- methylated amorphous SiO$_2$ with 2.8 Si-CH$_3$/nm² and 1.4 OH/nm² (model of SiOCH), reaction O-[C3H9Si]* + Ru(EtCp)2 → O-Ru(EtCp)* + [C3H9Si]EtCp (Ru(EtCp)2 = bis(ethylcyclopentadienyl)ruthenium) at a full inhibitor layer of (dimethylamino)trimethylsilane (bound by SiMe3(NMe2) + H* → SiC3H9* + C2H7N; 0.7 per nm²), supercell area of 1.45 nm²: r2SCAN+rVV10 (remark: not checked against measurements; a higher saddle may lie on the way; from a constrained structure, not a true saddle; one patch of a glass that a learned potential made; the slab may have a lower form) transition-state level, with the zero of energy at the separated reactants 3.09 eV, activation barrier from the adsorbed state 3.81 eV